Calculated properties

* molybdenum(IV) sulfide, nanosheet: MS2 computed min. direct gap 1.804 eV